Calculated properties

crystal, symmetry, system, theory, remark, result
Ta₇Mo, R3̄m, +3.6% uniaxial strain along [1-100], r²SCAN, -, "D(E) averaged from about 0.2 eV below to about 0.2 eV above EF 1.156 states/eV per atom; strain energy Es 11.49 meV atom⁻¹; uniaxial stress (+ tensile, − compressive) 5.813 GPa"
Rb₂PdO₂, Immm, -, MACE-MPA-0 (machine-learned potential), -, G_VRH 13.82 GPa; Young's modulus (Voigt–Reuss–Hill average) 37.55 GPa; ν_VRH 0.359; longitudinal wave velocity of the polycrystalline aggregate 3.419 km/s; transverse acoustic velocity vT in polycrystalline form 1.605 km/s; θD^el 201.0 K
TiMnCoSn, F4̄3m, -, PET-OMat-S (machine-learned potential), without LO-TO splitting, top zone-centre optical mode 253 cm⁻¹
MgPb₄Zn₂Te₇, Imm2, on the lattice of MgCd4Zn2Te7, vdW-DF2, doubtful: the gap is so narrow that the bands may be crossed or inverted, computed VBM–CBM gap 0.1 eV
NaBaCdSb, P4/nmm, -, PET-OMat-S (machine-learned potential), -, elastic stiffness coefficient c11 29.91 GPa; elastic stiffness coefficient c12 16.04 GPa; elastic stiffness coefficient c13 14.91 GPa; elastic stiffness coefficient c33 34.76 GPa; elastic stiffness coefficient c44 -0.56 GPa
AgCu₃, Pmmn, on the lattice of AgAl3, LDA, -, D(E) averaged from about 0.2 eV below to about 0.2 eV above EF 0.347 states/eV per atom
CaAuAs, P-6m2, -2.4% uniaxial strain along [1-100], GGA-PBEsol, -, "D(E) averaged from about 0.2 eV below to about 0.2 eV above EF 0.294 states/eV per atom; ⟨vF⟩ 4.628 10⁵ m/s; strain energy Es 4.158 meV atom⁻¹; uniaxial stress (+ tensile, − compressive) -2.632 GPa"
C₅H₃I₂N, Fmm2, -, LDA, -, me* 0.78 mₑ